Relaxed structures from a DFT study of Zn on Au's site at the 1/2⟨110⟩ 60° dislocation in Au (Fm-3m)

They can include metastable forms and reference structures, such as a clean host or a free molecule. Learned potentials proposed many of the starting structures, and made any amorphous part.

The defect in the dipole's cell (Au629Zn), relaxed in PBEsol with the first 429 atoms held:
630
Lattice="43.9403 0 -0.7218 1.2405 28.2963 0.7132 0 0 8.6613" pbc="T T T"
Au 36.045 0.956 -0.277
Au 20.598 1.246 -0.286
Au 27.482 3.318 -0.309
Au 32.586 3.256 -0.284
Au 22.343 3.484 -0.265
Au 42.462 10.467 -0.264
Au 44.093 12.923 -0.321
Au 37.706 3.279 -0.156
Au 29.203 5.614 -0.243
Au 34.266 5.583 -0.192
Au 24.117 5.735 -0.234
Au 30.933 7.942 -0.177
Au 25.957 8.037 -0.189
Au 40.888 8.031 -0.162
Au 37.557 10.347 -0.157
Au 39.202 12.779 -0.186
Au 40.848 15.215 -0.201
Au 42.473 17.647 -0.219
Au 41.219 1.049 -0.068
Au 39.33 5.637 -0.109
Au 35.922 7.942 -0.146
Au 42.842 3.41 -0.025
Au 3.418 10.666 0.269
Au 1.867 8.208 0.388
Au 1.799 15.387 0.369
Au 20.11 27.293 0.397
Au 40.818 26.998 0.543
Au 42.774 22.468 0.58
Au 0.494 5.775 0.713
Au 44.384 24.811 0.692
Au 2.457 1.239 0.805
Au 4.097 3.591 0.917
Au 7.662 1.351 1.085
Au 30.035 3.273 1.136
Au 18.012 1.334 1.193
Au 12.848 1.4 1.218
Au 35.143 3.259 1.212
Au 24.919 3.391 1.15
Au 19.751 3.582 1.217
Au 31.735 5.588 1.218
Au 26.666 5.664 1.198
Au 21.545 5.822 1.233
Au 5.761 5.899 1.224
Au 43.357 8.107 1.224
Au 40.011 10.398 1.245
Au 41.647 12.837 1.196
Au 43.294 15.285 1.17
Au 38.634 0.983 1.28
Au 9.334 3.659 1.262
Au 14.542 3.7 1.284
Au 36.798 5.597 1.295
Au 16.305 5.97 1.303
Au 33.429 7.931 1.283
Au 28.44 7.978 1.257
Au 38.409 7.977 1.301
Au 23.492 8.119 1.263
Au 18.646 8.322 1.307
Au 41.597 20.023 1.274
Au 43.805 1.14 1.448
Au 40.27 3.332 1.357
Au 41.872 5.698 1.374
Au 11.007 5.981 1.366
Au 9.122 8.33 1.445
Au 13.89 8.419 1.369
Au 20.42 10.669 1.357
Au 15.572 10.831 1.417
Au 10.721 10.801 1.496
Au 12.356 13.234 1.533
Au 17.24 13.196 1.471
Au 18.917 15.545 1.533
Au 4.005 22.616 1.545
Au 2.067 27.171 1.468
Au 5.866 10.718 1.619
Au 7.485 13.149 1.627
Au 9.132 15.587 1.625
Au 14.023 15.634 1.564
Au 10.79 18.008 1.618
Au 15.715 18.008 1.606
Au 7.477 20.34 1.625
Au 12.456 20.394 1.639
Au 9.081 22.722 1.625
Au 5.604 24.982 1.56
Au 7.237 27.334 1.633
Au 4.296 8.295 1.67
Au 4.246 15.476 1.737
Au 5.88 17.917 1.686
Au 2.531 20.204 1.712
Au 17.445 20.357 1.665
Au 14.144 22.739 1.703
Au 10.732 25.063 1.705
Au 0.971 10.565 1.813
Au 2.598 13.026 1.765
Au 0.98 17.745 1.847
Au 15.841 25.058 1.786
Au 12.407 27.382 1.825
Au 17.54 27.356 1.858
Au 41.772 24.726 1.986
Au 43.414 27.073 2.108
Au 1.488 3.501 2.22
Au 3.093 5.848 2.314
Au 5.052 1.319 2.366
Au 36.045 0.956 2.61
Au 20.598 1.246 2.601
Au 10.262 1.38 2.627
Au 27.482 3.318 2.578
Au 32.586 3.256 2.603
Au 22.343 3.484 2.622
Au 6.723 3.623 2.591
Au 29.203 5.614 2.644
Au 42.462 10.467 2.623
Au 44.093 12.923 2.566
Au 44.024 20.101 2.555
Au 15.429 1.388 2.66
Au 37.706 3.279 2.731
Au 11.938 3.695 2.737
Au 17.148 3.66 2.698
Au 34.266 5.583 2.695
Au 24.117 5.735 2.653
Au 18.942 5.908 2.709
Au 30.933 7.942 2.711
Au 35.922 7.942 2.741
Au 25.957 8.037 2.698
Au 40.888 8.031 2.725
Au 21.054 8.219 2.725
Au 37.557 10.347 2.73
Au 39.202 12.779 2.701
Au 40.848 15.215 2.687
Au 42.473 17.647 2.668
Au 41.219 1.049 2.819
Au 39.33 5.637 2.779
Au 8.383 5.939 2.796
Au 13.651 5.997 2.784
Au 11.514 8.386 2.846
Au 16.263 8.397 2.781
Au 22.843 10.556 2.78
Au 17.998 10.77 2.828
Au 42.842 3.41 2.863
Au 13.146 10.839 2.897
Au 19.678 13.114 2.891
Au 14.798 13.238 2.943
Au 1.439 22.538 2.922
Au 3.031 24.902 2.941
Au 6.713 8.3 2.967
Au 8.297 10.752 2.992
Au 9.92 13.196 3.019
Au 11.576 15.624 3.033
Au 16.472 15.608 2.99
Au 18.173 17.963 3.049
Au 6.548 22.679 3.028
Au 4.653 27.264 2.984
Au 5.044 13.1 3.134
Au 6.69 15.538 3.118
Au 8.333 17.971 3.086
Au 13.252 18.023 3.052
Au 4.998 20.283 3.091
Au 9.963 20.378 3.069
Au 14.952 20.387 3.098
Au 11.613 22.74 3.112
Au 8.168 25.039 3.072
Au 3.418 10.666 3.156
Au 3.428 17.845 3.199
Au 16.676 22.719 3.165
Au 18.393 25.019 3.232
Au 13.289 25.069 3.204
Au 9.827 27.364 3.191
Au 1.867 8.208 3.275
Au 1.799 15.387 3.256
Au 20.11 27.293 3.284
Au 14.975 27.384 3.3
Au 40.818 26.998 3.43
Au 42.774 22.468 3.467
Au 0.494 5.775 3.6
Au 44.384 24.811 3.579
Au 2.457 1.239 3.692
Au 4.097 3.591 3.804
Au 7.662 1.351 3.972
Au 30.035 3.273 4.023
Au 24.919 3.391 4.037
Au 18.012 1.334 4.08
Au 12.848 1.4 4.105
Au 35.143 3.259 4.099
Au 19.751 3.582 4.104
Au 9.334 3.659 4.149
Au 31.735 5.588 4.105
Au 26.666 5.664 4.085
Au 21.545 5.822 4.12
Au 5.761 5.899 4.111
Au 28.44 7.978 4.144
Au 43.357 8.107 4.111
Au 40.011 10.398 4.132
Au 41.647 12.837 4.083
Au 43.294 15.285 4.057
Au 38.634 0.983 4.167
Au 40.27 3.332 4.244
Au 14.542 3.7 4.171
Au 36.798 5.597 4.182
Au 16.305 5.97 4.191
Au 33.429 7.931 4.17
Au 38.409 7.977 4.188
Au 23.492 8.119 4.15
Au 18.646 8.322 4.194
Au 20.42 10.669 4.245
Au 41.597 20.023 4.161
Au 43.805 1.14 4.335
Au 41.872 5.698 4.261
Au 11.007 5.981 4.253
Au 9.122 8.33 4.332
Au 13.89 8.419 4.257
Au 15.572 10.831 4.304
Au 10.721 10.801 4.383
Au 12.356 13.234 4.42
Au 17.24 13.196 4.358
Au 18.917 15.545 4.42
Au 4.005 22.616 4.433
Au 5.604 24.982 4.447
Au 2.067 27.171 4.355
Au 5.866 10.718 4.506
Au 7.485 13.149 4.514
Au 9.132 15.587 4.512
Au 14.023 15.634 4.451
Au 10.79 18.008 4.505
Au 15.715 18.008 4.493
Au 7.477 20.34 4.512
Au 12.456 20.394 4.526
Au 9.081 22.722 4.512
Au 7.237 27.334 4.52
Au 4.296 8.295 4.557
Au 4.246 15.476 4.624
Au 5.88 17.917 4.573
Au 2.531 20.204 4.599
Au 17.445 20.357 4.552
Au 14.144 22.739 4.59
Au 10.732 25.063 4.592
Au 0.971 10.565 4.7
Au 2.598 13.026 4.652
Au 0.98 17.745 4.734
Au 15.841 25.058 4.673
Au 12.407 27.382 4.712
Au 17.54 27.356 4.746
Au 41.772 24.726 4.873
Au 43.414 27.073 4.996
Au 1.488 3.501 5.107
Au 3.093 5.848 5.201
Au 5.052 1.319 5.253
Au 44.024 20.101 5.442
Au 36.045 0.956 5.497
Au 20.598 1.246 5.488
Au 10.262 1.38 5.514
Au 15.429 1.388 5.547
Au 27.482 3.318 5.465
Au 32.586 3.256 5.49
Au 22.343 3.484 5.51
Au 6.723 3.623 5.478
Au 29.203 5.614 5.531
Au 24.117 5.735 5.54
Au 42.462 10.467 5.51
Au 44.093 12.923 5.453
Au 37.706 3.279 5.618
Au 11.938 3.695 5.624
Au 17.148 3.66 5.586
Au 34.266 5.583 5.582
Au 18.942 5.908 5.596
Au 30.933 7.942 5.598
Au 35.922 7.942 5.628
Au 25.957 8.037 5.586
Au 40.888 8.031 5.612
Au 21.054 8.219 5.612
Au 37.557 10.347 5.617
Au 39.202 12.779 5.588
Au 40.848 15.215 5.574
Au 42.473 17.647 5.555
Au 41.219 1.049 5.706
Au 39.33 5.637 5.666
Au 8.383 5.94 5.683
Au 13.651 5.997 5.671
Au 11.514 8.386 5.733
Au 16.263 8.397 5.668
Au 22.843 10.556 5.667
Au 17.998 10.77 5.715
Au 42.842 3.41 5.75
Au 13.145 10.839 5.784
Au 19.678 13.114 5.778
Au 14.798 13.238 5.83
Au 1.439 22.538 5.809
Au 3.031 24.902 5.828
Au 6.713 8.3 5.855
Au 8.297 10.752 5.879
Au 9.92 13.196 5.906
Au 11.576 15.624 5.92
Au 16.472 15.608 5.877
Au 13.252 18.023 5.939
Au 18.173 17.963 5.936
Au 6.548 22.679 5.916
Au 4.653 27.264 5.871
Au 3.418 10.666 6.043
Au 5.044 13.1 6.021
Au 6.69 15.538 6.005
Au 8.333 17.971 5.973
Au 4.998 20.283 5.978
Au 9.963 20.378 5.956
Au 14.952 20.387 5.985
Au 11.613 22.74 5.999
Au 8.168 25.039 5.959
Au 1.799 15.387 6.143
Au 3.428 17.845 6.086
Au 16.676 22.719 6.052
Au 18.393 25.019 6.119
Au 13.289 25.069 6.091
Au 9.827 27.364 6.078
Au 1.867 8.208 6.162
Au 20.11 27.293 6.171
Au 14.975 27.384 6.187
Au 40.818 26.998 6.317
Au 42.774 22.468 6.354
Au 0.494 5.775 6.487
Au 44.384 24.811 6.466
Au 2.457 1.239 6.579
Au 4.097 3.591 6.692
Au 7.662 1.351 6.859
Au 30.035 3.273 6.91
Au 24.919 3.391 6.925
Au 43.294 15.285 6.944
Au 18.012 1.334 6.968
Au 12.848 1.4 6.992
Au 35.143 3.259 6.987
Au 19.751 3.582 6.991
Au 9.334 3.659 7.037
Au 31.735 5.588 6.992
Au 26.666 5.664 6.973
Au 21.545 5.822 7.007
Au 5.761 5.899 6.998
Au 28.44 7.978 7.031
Au 23.492 8.119 7.038
Au 43.357 8.107 6.999
Au 40.011 10.398 7.019
Au 41.647 12.837 6.971
Au 41.597 20.023 7.048
Au 38.634 0.983 7.053
Au 40.27 3.332 7.131
Au 14.542 3.7 7.058
Au 36.798 5.597 7.069
Au 41.872 5.698 7.149
Au 11.007 5.981 7.14
Au 16.305 5.97 7.078
Au 33.429 7.931 7.057
Au 38.409 7.977 7.075
Au 18.646 8.322 7.081
Au 13.89 8.419 7.144
Au 20.42 10.669 7.131
Au 43.805 1.14 7.223
Au 9.122 8.33 7.219
Au 15.572 10.831 7.191
Au 17.24 13.196 7.245
Au 2.067 27.171 7.242
Au 10.721 10.801 7.27
Au 12.356 13.234 7.307
Au 18.917 15.545 7.307
Au 14.023 15.634 7.338
Au 4.005 22.616 7.32
Au 5.604 24.982 7.334
Au 4.296 8.295 7.444
Au 5.866 10.718 7.393
Au 7.485 13.149 7.402
Au 9.132 15.587 7.399
Au 10.79 18.008 7.392
Au 15.715 18.008 7.38
Au 7.477 20.34 7.399
Au 12.456 20.394 7.413
Au 17.445 20.357 7.439
Au 9.081 22.722 7.399
Au 7.237 27.334 7.407
Au 2.598 13.026 7.539
Au 4.246 15.476 7.511
Au 5.88 17.917 7.461
Au 2.531 20.204 7.486
Au 14.144 22.739 7.477
Au 10.732 25.063 7.479
Au 0.971 10.565 7.586
Au 0.98 17.745 7.621
Au 15.841 25.058 7.56
Au 12.407 27.382 7.599
Au 17.54 27.356 7.633
Au 41.772 24.726 7.76
Au 43.414 27.073 7.883
Au 1.488 3.502 7.994
Au 5.052 1.319 8.14
Au 3.093 5.848 8.088
Au 44.024 20.101 8.33
Au 10.262 1.38 8.401
Au 15.429 1.388 8.434
Au 6.723 3.623 8.365
Au 11.938 3.695 8.511
Au 17.148 3.66 8.472
Au 18.942 5.908 8.483
Au 21.054 8.219 8.499
Au 8.383 5.939 8.569
Au 13.651 5.997 8.558
Au 11.514 8.386 8.62
Au 16.263 8.397 8.555
Au 22.843 10.556 8.554
Au 17.998 10.77 8.602
Au 6.713 8.3 8.741
Au 13.146 10.839 8.671
Au 19.678 13.114 8.665
Au 14.798 13.238 8.717
Au 1.439 22.538 8.695
Au 3.031 24.902 8.715
Au 8.297 10.752 8.766
Au 9.92 13.196 8.793
Au 11.576 15.624 8.807
Au 16.472 15.608 8.764
Au 13.252 18.023 8.826
Au 18.173 17.963 8.823
Au 9.963 20.378 8.843
Au 6.548 22.679 8.802
Au 8.168 25.039 8.846
Au 4.653 27.264 8.757
Au 5.044 13.1 8.908
Au 6.69 15.538 8.892
Au 8.333 17.971 8.86
Au 4.998 20.283 8.865
Au 14.952 20.387 8.872
Au 11.613 22.74 8.886
Au 16.676 22.719 8.939
Au 3.428 17.845 8.973
Au 18.393 25.019 9.006
Au 13.289 25.069 8.977
Au 9.827 27.364 8.965
Au 14.975 27.384 9.074
Au 30.897 0.943 -0.362
Au 25.766 1.045 -0.34
Au 32.638 10.305 -0.122
Au 27.72 10.378 -0.121
Au 29.421 12.732 -0.052
Au 34.317 12.701 -0.094
Au 35.971 15.128 -0.073
Au 24.542 12.898 -0.028
Au 31.094 15.1 0.009
Au 37.591 17.57 -0.038
Au 39.167 20.018 -0.01
Au 26.22 15.247 0.055
Au 21.355 15.454 0.081
Au 32.749 17.491 0.063
Au 27.908 17.618 0.133
Au 34.342 19.946 0.129
Au 23.055 17.795 0.166
Zn 29.616 19.911 0.191
Au 24.859 20.134 0.231
Au 19.933 20.303 0.234
Au 32.237 22.355 0.194
Au 37.494 22.378 0.165
Au 33.937 24.64 0.23
Au 26.917 22.456 0.262
Au 21.757 22.607 0.288
Au 28.738 24.651 0.271
Au 39.152 24.693 0.34
Au 23.528 24.864 0.327
Au 30.441 26.939 0.302
Au 35.611 26.943 0.316
Au 25.275 27.1 0.352
Au 33.465 0.94 1.105
Au 28.333 0.977 1.085
Au 23.185 1.143 1.13
Au 30.175 10.326 1.322
Au 35.1 10.315 1.311
Au 25.277 10.457 1.326
Au 36.76 12.734 1.311
Au 38.407 15.171 1.314
Au 40.023 17.602 1.328
Au 31.869 12.699 1.375
Au 26.979 12.807 1.402
Au 22.111 13.007 1.429
Au 33.536 15.096 1.417
Au 28.656 15.165 1.474
Au 23.787 15.345 1.513
Au 30.316 17.542 1.53
Au 35.167 17.528 1.464
Au 36.746 19.992 1.523
Au 25.479 17.688 1.597
Au 20.619 17.89 1.611
Au 31.922 19.928 1.573
Au 27.298 20.041 1.631
Au 29.575 22.298 1.643
Au 34.872 22.348 1.607
Au 22.405 20.226 1.681
Au 40.114 22.413 1.712
Au 24.324 22.525 1.723
Au 19.211 22.673 1.731
Au 31.316 24.619 1.693
Au 36.542 24.662 1.692
Au 26.12 24.767 1.749
Au 33.018 26.923 1.737
Au 20.953 24.952 1.784
Au 27.865 26.997 1.767
Au 38.21 26.967 1.84
Au 22.689 27.202 1.821
Au 30.896 0.943 2.525
Au 25.765 1.046 2.547
Au 32.638 10.304 2.764
Au 27.72 10.379 2.764
Au 29.421 12.735 2.831
Au 34.317 12.702 2.793
Au 35.972 15.128 2.815
Au 24.542 12.895 2.858
Au 31.094 15.101 2.892
Au 26.216 15.233 2.941
Au 32.739 17.5 2.948
Au 37.59 17.571 2.85
Au 39.167 20.018 2.877
Au 21.355 15.454 2.969
Au 27.891 17.57 3.021
Au 34.338 19.945 3.006
Au 23.053 17.794 3.052
Au 29.62 19.921 3.073
Au 24.851 20.131 3.113
Au 19.932 20.302 3.121
Au 32.235 22.329 3.084
Au 26.924 22.432 3.145
Au 37.493 22.377 3.053
Au 33.933 24.632 3.118
Au 21.756 22.606 3.175
Au 28.724 24.659 3.155
Au 39.151 24.693 3.228
Au 23.527 24.862 3.214
Au 30.438 26.939 3.188
Au 35.608 26.941 3.203
Au 25.275 27.099 3.24
Au 33.465 0.94 3.992
Au 28.332 0.975 3.972
Au 23.185 1.144 4.018
Au 30.175 10.327 4.208
Au 35.1 10.314 4.198
Au 25.275 10.454 4.213
Au 36.76 12.734 4.198
Au 38.407 15.17 4.201
Au 40.024 17.602 4.214
Au 31.869 12.692 4.261
Au 26.977 12.797 4.29
Au 22.111 13.007 4.317
Au 33.534 15.096 4.302
Au 28.653 15.137 4.365
Au 23.786 15.343 4.401
Au 30.319 17.491 4.433
Au 35.162 17.531 4.35
Au 36.744 19.991 4.409
Au 25.472 17.683 4.486
Au 20.621 17.89 4.499
Au 31.984 19.908 4.497
Au 27.246 20.023 4.546
Au 34.874 22.341 4.494
Au 22.403 20.226 4.57
Au 29.565 22.351 4.556
Au 40.114 22.413 4.599
Au 24.322 22.521 4.609
Au 19.21 22.673 4.618
Au 31.322 24.623 4.576
Au 36.54 24.661 4.578
Au 26.12 24.761 4.633
Au 33.018 26.924 4.623
Au 20.953 24.952 4.671
Au 27.861 26.998 4.656
Au 38.209 26.967 4.727
Au 22.688 27.203 4.707
Au 30.895 0.942 5.412
Au 25.765 1.046 5.435
Au 32.638 10.303 5.652
Au 27.719 10.376 5.653
Au 29.421 12.726 5.723
Au 34.316 12.701 5.679
Au 24.541 12.895 5.746
Au 35.971 15.128 5.7
Au 37.59 17.571 5.735
Au 31.096 15.088 5.782
Au 26.216 15.234 5.83
Au 32.741 17.493 5.843
Au 39.166 20.018 5.764
Au 21.355 15.454 5.856
Au 27.892 17.57 5.906
Au 23.055 17.796 5.942
Au 34.344 19.943 5.913
Au 37.493 22.377 5.939
Au 29.62 19.919 5.97
Au 24.857 20.135 6.014
Au 19.932 20.302 6.009
Au 32.235 22.329 5.965
Au 26.92 22.435 6.03
Au 33.932 24.632 6.004
Au 21.757 22.607 6.062
Au 28.726 24.65 6.053
Au 39.151 24.693 6.115
Au 23.527 24.863 6.1
Au 30.436 26.938 6.076
Au 35.608 26.941 6.091
Au 25.275 27.099 6.125
Au 33.464 0.94 6.879
Au 28.332 0.977 6.859
Au 23.185 1.143 6.904
Au 30.175 10.324 7.097
Au 35.1 10.314 7.085
Au 25.276 10.456 7.101
Au 31.869 12.695 7.15
Au 36.76 12.734 7.085
Au 38.407 15.171 7.087
Au 40.023 17.602 7.101
Au 26.978 12.802 7.178
Au 22.111 13.008 7.204
Au 33.535 15.093 7.19
Au 35.168 17.526 7.237
Au 28.654 15.152 7.255
Au 23.788 15.348 7.289
Au 30.319 17.514 7.329
Au 36.748 19.991 7.298
Au 25.483 17.694 7.375
Au 20.62 17.89 7.385
Au 31.928 19.926 7.419
Au 34.872 22.347 7.381
Au 27.31 20.055 7.463
Au 22.407 20.227 7.456
Au 29.579 22.283 7.472
Au 40.114 22.413 7.486
Au 24.324 22.526 7.497
Au 19.211 22.674 7.505
Au 31.313 24.618 7.458
Au 36.542 24.662 7.465
Au 26.119 24.767 7.518
Au 33.015 26.923 7.51
Au 27.866 26.994 7.543
Au 20.953 24.952 7.558
Au 38.21 26.967 7.613
Au 22.688 27.203 7.594
